According to GGA-PBE, AlCu (space group #12) has a volume per atom of 13.7 A^3/atom. According to GGA-PBEsol, InNbO4(001) (space group #13) (film thickness 7.7 Å) has an EA of 4.05 eV. According to GGA-PBE, ordered ZnS0.6Se0.2Te0.2 (space group #44) has a min. optical phonon freq. at Γ (imag. as negative) of 46.49 1/cm. According to MACE-MPA-0 (machine-learned potential), Zn5S2Se2Te (space group R3m) has an E_f of -0.67 eV atom⁻¹. According to GGA-PBEsol, MnFe2Co(110) (space group #99) (film thickness 7.9 Å) has a net magnetization of 2.06 μ_B/atom. According to GGA-PBEsol, Mn2CoAu(110) (space group #123) (film thickness 6.3 Å) (remark: not the ground state) has a net magnetization of 2.30 μ_B/atom. Experiment gives ZnTe (F-43m) an ionisation energy of 5.79 eV. According to GGA-PBE, the (11-20) surface of wurtzite ZnTe (space group P63mc) (8.7 Å film) has an ionization potential (IP) of 5.39 eV. According to PW91, Cd(In) in Sc2InN3 (space group #164) (sublattice concentration 1/6) (remark: doubtful: it includes the strain energy of another functional's geometry) has a substitutional energy of 1.41 eV.